r2SCAN+rVV10 run on tetragonal La5 Rh1 Sb4 (P4/nmm) finished: total magnetic moment per atom = 0.00 μ_B/atom
DFT-HSE06 run on monoclinic As16 Be1 Ca7 Mn16 (Cm) finished: calculated bandgap = 0.55 eV
DFT-r2SCAN run on hexagonal Bi1 Ni2 Te1 (P-6m2) finished: shear modulus = 42 GPa, Young's modulus (Y) = 110 GPa
DFT-r2SCAN run on CaLaSi2 (Amm2) finished: theoretical density = 3.95 g cm⁻³, energy above the lowest-energy combination of other phases = 26 meV atom⁻¹, cohesive energy per atom = 4.54 eV/atom, electronic density of states at the Fermi level N(EF) = 0.65 per eV per atom